Calculated properties

The band of the Ge-H stretch of GeH bonded to three Si (2 modes per cell) at the reacting site before the step H* + H* → H2(g) (at neighbouring atoms of two dimers in one row (Ge-H and Ge-H)) on otherwise clean Si(001)-(2×1) surface (2.4 nm² cell) was studied in DFT-PBEsol (remark: not checked against measurements), where its IIR per cell (E ⊥ surface) equals 35 km/mol.
N vacancy close to the Si(001)/Si3N4 interface (2.4 Å into the amorphous Si3N4 from interface 1, at a site bonded to 3 Si) was studied in HISS (remark: one site in one model; one charge is only metastable; includes a wider rearrangement of the stack; not converged with the cell's size; the same calculation in HSE06 missed its lab check), where its trap energy ET − EV for the +1/0 transition, referenced to the Si valence band equals 1.77 eV.
The 1/2⟨110⟩{001} edge dislocation in cubic C1 Si1 [F-43m] (Burgers vector 1/2⟨110⟩, line along ⟨110⟩, glide plane (001), core structure: 5/7 ring, dipole array with cores 15 Å apart) was studied in DFT (r2SCAN) (remark: the same calculation in HSE06 missed its lab check; the crystal between the cell's cores is strongly sheared), where its energy of the highest occupied state above the bulk valence band maximum, taken over both cores, for a bulk band gap of 1.72 eV equals 0.34 eV and its LUMO energy above the bulk valence-band edge, both cores considered, with a bulk bandgap of 1.72 eV equals 1.66 eV.
A recoil event initiated on the oxygen sublattice of Hf1 O2 (monoclinic baddeleyite structure, axes a < b < c, β = 99°, bonded to 4 Hf, 192-atom cell at 0 K, kicked about 3° off the line of one of its bonds, towards that neighbour, 3° from pointing at a bonded neighbour, 53° from the c axis, on a line that passes 0.1 Å from the Hf atom 2.1 Å ahead, one trajectory after a recoil of 35.7 eV) was studied in r²SCAN molecular dynamics (remark: the pseudopotentials are a few % off in the closest collision), where its displacement of the primary knock-on atom from its lattice site at 2.71 fs equals 0.55 angstrom, its displacement of the primary knock-on atom from its lattice site at 3.81 fs equals 0.75 angstrom, its displacement of the primary knock-on atom from its lattice site at 5.58 fs equals 0.96 angstrom, its displacement of the primary knock-on atom from its lattice site at 8.49 fs equals 0.80 angstrom, its displacement of the primary knock-on atom from its lattice site at 12.57 fs equals 0.25 angstrom and its displacement of the primary knock-on atom from its lattice site at 18.44 fs equals 0.91 angstrom.
An O atom (of a hydroxyl; neighbours Zn at 2.02 Å (which has 4 O), In at 2.13 Å (5 O), In at 2.52 Å (6 O); H at 1.014 Å; 1.01 Å from the defect) at interstitial H (charge +1; as a hydroxyl; nearest metals Zn at 2.5 Å, In at 2.5 Å, Ga at 2.6 Å, Zn at 2.7 Å and Zn at 3.0 Å) in amorphous indium gallium zinc oxide with an atomic ratio of In:Ga:Zn = 5:1:6 (1 eV broadening, energy scale calibrated to ZnO's measured peak) was studied in LAK with a full core hole on r²SCAN geometries (remark: not checked against measurements; a learned potential made the glass; includes a lasting rearrangement of the glass), where its X-ray absorption cross-section σ at O K-edge peak 1 of 2 equals 0.57 Mb and its O K-edge XAS intensity at the top of peak 2 of 2 (as a cross section) equals 1.46 Mb.
Within scalar-relativistic MP2, an isolated system of one neutral chlorine atom and one neutral tungsten atom (lowest electronic state found, classical scattering by the repulsive part of the potential, by centre-of-mass energy) (remark: not checked against measurements) is found to have a MTCS at 100 eV of 4.09 Å², a MTCS at 300 eV of 2.55 Å², a MTCS at 1000 eV of 1.37 Å² and a MTCS at 3000 eV of 0.705 Å².
Carbon atoms inserted at random interstitial positions in cubic Co1 Si2 [Fm-3m] (12.1 per 100 lattice sites, begun on the site that a DFT search chose, atoms at rest, averaged over directions) was studied in PBEsol + Kubo-Greenwood (remark: not checked against measurements; the interstitials may not be on their most stable site; another site could change it twofold or more; the lattice partly rebuilt itself on relaxing; some light atoms bonded to each other; not fully relaxed), where its residual (zero-temperature) resistivity equals 142 μΩ-cm and its concentration-normalised residual resistivity of the defects equals 12 μΩ cm per % of sites.
wurtzite-phase Ga0.75Sc0.25N in which 2.08% vacancies on the cation sublattice are compensated by 2.08% vacancies on the nitrogen sublattice (stress-free, one quasi-random Ga35Sc12N47 cell) was studied in DFT (r2SCAN), where its a-axis lattice parameter equals 3.278 angstrom and its unit-cell edge c equals 5.223 angstrom.
Within HSE06 on r²SCAN geometries, an O atom (bonded to 2 In and 2 Zn; 3.92 Å from the defect) at an O vacancy (charge +2; the missing O was bonded to 3 In and 1 Zn; nearest metals In at 2.1 Å, In at 2.2 Å, Zn at 2.4 Å, In at 2.8 Å and Zn at 3.5 Å) in amorphous indium gallium zinc oxide with an atomic ratio of In:Ga:Zn = 1:1:2 (remark: such values missed their lab check; a learned potential made the glass; includes a lasting rearrangement of the glass; the sign means little, as η is near 1) is found to have a ¹⁷O quadrupole coupling constant (C_Q) of -2.53 MHz.
Within HSE06 (relaxed in HSE06), a substitutional nitrogen impurity (N_O) in an amorphous oxide of In and Ga in the atomic ratio 3:1 (mean over sites) (remark: a learned potential made the glass; not checked against measurements, and a related check on crystals missed) is found to have a ΔE_rxn of O vacancy filling (½N2 reference, charge +2 → -1, EF = EC, negative when favored) of 1.14 eV.
Within DFT (r2SCAN), cubic N1 Ti1 [Fm-3m] (under a constant hydrostatic pressure of 4 GPa, in shear on (110) along [1-10], other stresses relaxed, stress and strain counted from the hydrostatic state) is found to have a bond distance r_Ti–N (bond with the largest elongation, shear strain 0%) of 2.106 angstrom, a bond distance r_Ti–N (bond with the largest elongation, shear strain 1.4%) of 2.122 angstrom, a bond distance r_Ti–N (bond with the largest elongation, shear strain 3.5%) of 2.146 angstrom, a bond distance r_Ti–N (bond with the largest elongation, shear strain 7%) of 2.190 angstrom and a bond distance r_Ti–N (bond with the largest elongation, shear strain 10.5%) of 2.239 angstrom.
The reaction Ru(chd)(CO)3 → C9H7O3Ru* + H* (by C-H scission; Ru(chd)(CO)3 = tricarbonyl(1,3-cyclohexadiene)ruthenium) on model native oxide of Cu: Cu2O(100), bridging OH coverage 5.6 per nm² (1.43 nm² cell) was studied in rev-vdW-DF2//r²SCAN+rVV10 (remark: r2SCAN+rVV10 missed its lab check on barriers; a lower path may exist), where its activation barrier from the adsorbed state equals 1.90 eV and its apparent barrier (transition state vs. separated reactants) equals 1.31 eV.
the aqueous complexation of [Ni(H2O)6]²⁺ by C10H8N2 yielding [Ni(C10H8N2)(H2O)4]²⁺ + 2 H2O (ligand, in any protonation state: 2,2′-bipyridine) was studied in PBE0-D3(BJ)/SMD//B3LYP-D4 with no outer waters (remark: the same calculation in ωB97M-V/SMD missed its lab check; the method's mean absolute error on like measurements is 8.8 log units), where its log10 of the complex formation constant at 25 °C equals 14.1.
Within harmonic transition-state theory on RPBE//rev-vdW-DF2, the reaction Mo(EtCp)* + O* → Mo* + cyclo[C(CH2CH3)(O)CHCHCHCH]* on Mo(110) (remark: a lower path, on which other bonds change too, may exist) is found to have a 200 °C forward rate constant per site at unit coverages, log10(k/s⁻¹) of -14.2, a 300 °C forward rate constant per site at unit coverages, log10(k/s⁻¹) of -9.3, a 400 °C forward rate constant per site at unit coverages, log10(k/s⁻¹) of -5.9 and a log₁₀(k_−1/s⁻¹), reverse step, per site with θ = 1 for each reacting adsorbate, T = 300 °C of 2.6.
A boron-on-phosphorus substitution (B_{P}) in cubic AlP (charge -2, no free-carrier scattering, 1e20 defects/cm³) was studied in PBEsol (partly with r²SCAN force constants) + T-matrix and Boltzmann transport (remark: the same calculation in r2SCAN missed its lab check on dopants that give free carriers; the defect's scattering is probably a little low), where its decrease in the lattice contribution to the thermal conductivity at 300 K equals 19 % and its additional thermal resistivity at 300 K equals 2.8 m K/kW.
*CHCHCHCO → *CCHCHCO + *H over Rh(111) was studied in r²SCAN+rVV10//rev-vdW-DF2 (remark: not checked against measurements; the slab's lower magnetic state isn't used), where its ΔrE for separately adsorbed species equals -0.36 eV.
An O atom (bonded to 1 In, 1 Ga and 2 Zn at 1.85 to 2.15 Å) in amorphous In-Ga-Zn oxide (In:Ga:Zn = 1:3:2) (defect-free, quenched sample 2) was studied in LAK on r²SCAN geometries (remark: such values missed their lab check; a learned potential made the glass), where its ¹⁷O quadrupole coupling constant (C_Q) equals 1.70 MHz.
cubic Ta [Im-3m] (under a constant hydrostatic tension of 2 GPa, in tension along [100], other stresses relaxed, stress and strain counted from the hydrostatic state) was studied in DFT (r2SCAN), where its interatomic distance for the most elongated Ta–Ta neighbor pair under 20% tensile strain equals 3.977 angstrom.
Within hybrid DFT (HSE06), a bismuth-on-zirconium substitution (Bi_{Zr}) in triclinic Hf1 O4 Zr1 [P-1] (an ordered alloy) (remark: this method missed its lab check) is found to have a maximum stable charge state, q_max of 1 e and a lowest stable charge state of -1 e.
Within ωB97M-V/SMD//B3LYP-D4, the aqueous cleavage of the Si-O bond of Si(OSiH3)3-OH (a cluster model of SiO2) by water (3 further explicit waters, in pure water, associative path) (remark: this method missed its lab check) is found to have an electronic energy of the reactant complex relative to the isolated reactants of -35.6 kJ mol⁻¹, an electronic energy ΔE of the first TS (formation of the silicon-oxygen bond) with the isolated reactants as zero of -7.6 kJ mol⁻¹, a first-intermediate (adduct) electronic energy relative to the free reactants of -11.1 kJ mol⁻¹, an electronic energy of TS2 (H transfer) relative to the separated reactants of 18.0 kJ mol⁻¹, an electronic energy of the second intermediate (adduct) relative to the isolated reactants of 13.8 kJ mol⁻¹ and an electronic energy of the third transition state (hydrogen transfer) with respect to the separated reactants of 19.2 kJ mol⁻¹.
Li substituting for Ru at the unstable stacking fault for 1/3[-12-10] slip on (10-10) in hexagonal Ru [P63/mmc] was studied in PBEsol on r²SCAN geometries (remark: not checked against measurements), where its E_seg at the site nearest the fault plane, negative for binding equals -0.428 eV and its minimum segregation energy among sites near the fault, negative if attractive equals -0.517 eV.
A hydrogen-on-nitrogen substitution (H_{N}) in In1 N1 (charge +2, no free-carrier scattering, 1e20 defects/cm³) was studied in r²SCAN + T-matrix and Boltzmann transport (remark: this method missed its lab check on dopants that give free carriers; the defect's scattering is probably a little low; rough, as an atom is too loosely held to be harmonic), where its mean phonon scattering rate at 0.5 THz due solely to defect-induced IFC changes equals 0.061 ns⁻¹, its mean phonon scattering rate at 1 THz due solely to defect-induced IFC changes equals 3.3 ns⁻¹, its mean phonon scattering rate at 1.5 THz due solely to defect-induced IFC changes equals 230 ns⁻¹, its mean phonon scattering rate at 2 THz due solely to defect-induced IFC changes equals 30 ns⁻¹, its mean phonon scattering rate at 3 THz due solely to defect-induced IFC changes equals 59 ns⁻¹ and its mean phonon scattering rate at 4 THz due solely to defect-induced IFC changes equals 74 ns⁻¹.
Within transition-state theory on rev-vdW-DF2//r²SCAN+rVV10, MoOF4 adsorbed on pristine Pt(111) (1.07 nm² cell, gas at 10 Pa) (remark: this method missed its lab check on desorption; its electronic state is in doubt) is found to have a common logarithm of the fraction of sites occupied by the intact molecule at equilibrium at 250 °C, disregarding reactions of -9.0.
interstitial molecular O2 in amorphous indium zinc oxide (In:Zn = 1:3) (at a site beside a void where it rests at charge 0 as a triplet O2 molecule, with O bonded to no metal, and O bonded to no metal, Fermi level at the conduction band minimum, against O2 gas) was studied in HISS (remark: a learned potential made the glass; not checked against measurements, and a related check on crystals missed; without dispersion; one site in one model), where its E^f (q = 0) equals 1.31 eV, its E^f (q = -1) equals 0.57 eV and its E^f (q = -2) equals -0.21 eV.
Within RPBE-D3//r²SCAN+rVV10, H2S/hydroxylated bixbyite In2O3(111), bridging OH density 3.4 nm⁻² (coverage 0.56 per nm², reacted: split into SH (on In) and H (on O), 1 S-H bond opened) (remark: not checked against measurements; other products may be lower) is found to have an energy change on reactive adsorption of the gas-phase molecule (negative if exothermic) of -1.21 eV.
Within DFT (r2SCAN), [1-210] symmetric tilt grain boundary with (10-13) boundary plane in hcp Zr (remark: r2SCAN puts another bulk phase lower) is found to have a radius of the largest interstitial hole, to the nearest nucleus of 2.25 angstrom.
the breaking of the Ge-O bond in a cluster model of GeO2, Ge(OH)2F-OGe(OH)3, on reaction with F⁻ in the aqueous phase (3 further explicit waters, etchant at 1 mol/L, associative path) was studied in ωB97M-V/C-PCM//B3LYP-D4 (remark: this method missed its lab check), where its relative free energy ΔG of the adduct INT3 at 25 °C with the separated reactants as reference equals -12.6 kJ mol⁻¹, its Gibbs free energy change at 25 °C on going from the separated reactants to transition state 4 (breaking of the Ge-O bond) equals -13.3 kJ mol⁻¹ and its ΔGPC relative to isolated reactants (T = 25 °C) equals -36.2 kJ mol⁻¹.
The reaction GeH3SiH3(g) + H* → GeH3* + SiH4(g) (exchange with a surface group; the molecule's Ge atom gives one of its own H atoms to the leaving group, and takes the surface's) at a surface Ge atom next to Ge on hydrogen-covered Si(001) with a (2×1) reconstruction (2.36 nm² cell) was studied in HSE06-D3(BJ)//r²SCAN+rVV10 (remark: not checked against measurements), where its activation energy from the adsorbed state equals 1.70 eV, its ΔE‡ relative to separated reactants equals 1.17 eV, its Ea,rev (from adsorbed products) equals 1.89 eV and its overall kinetic barrier (largest E_later − E_earlier over all pairs of states, counting desorption) equals 1.70 eV.
Within PBE0-D3(BJ)/SMD//B3LYP-D4 with no outer waters, the aqueous conversion of [VO(H2O2)(O2)2]⁻ (roughly pentagonal pyramidal, singlet, ligand bound by 4 O and 1 OH, protonated at O and coordinated O) to [VO(HO2)2(O2)]⁻ (square pyramidal, singlet, ligand bound by 4 O, protonated at O ×2) (balanced by liquid water; ligand, in any protonation state: peroxide) (remark: not checked against measurements) is found to have a Gibbs energy change under standard-state conditions at 25 °C of -3.2 kJ mol⁻¹.
Within DFT (r2SCAN), a pair of substitutional Mo and Cl atoms on the Cu sublattice of cubic Cu [Fm-3m] (108-site supercell, 2.44 Å apart, on lattice sites 2.53 Å apart, sharing 4 host neighbours) is found to have a shortest chlorine-copper distance of 2.55 angstrom and an off-center displacement of Cl of 0.07 angstrom.
a substrate-free ZrO2 film with a thickness of 6 cation layers, cut parallel to the (001) plane of the polar Pca21 crystal (polar axis c, with 1 H2O taken up on each face per 27 Å² cell, faces named by its polarization as cut) was studied in r²SCAN+rVV10 (remark: not checked against measurements; the film left that phase as it relaxed, and what it became depends on the search), where its cation layer 1–2 spacing (numbering from the +P face) equals 2.602 angstrom, its cation layer 2–3 spacing (numbering from the +P face) equals 2.650 angstrom, its cation layer 3–4 spacing (numbering from the +P face) equals 2.646 angstrom, its cation layer 4–5 spacing (numbering from the +P face) equals 2.645 angstrom and its cation layer 5–6 spacing (numbering from the +P face) equals 2.614 angstrom.
an isolated system of one neutral gallium atom and one neutral selenium atom (lowest electronic state found, relative to the separate atoms) was studied in scalar-relativistic r²SCAN (remark: not checked against measurements), where its V(r = 0.6 Å) equals 934.5 eV, its V(r = 0.7 Å) equals 542.3 eV, its V(r = 0.8 Å) equals 304.1 eV, its V(r = 0.9 Å) equals 177.5 eV, its V(r = 1 Å) equals 107.8 eV and its V(r = 1.1 Å) equals 67.10 eV.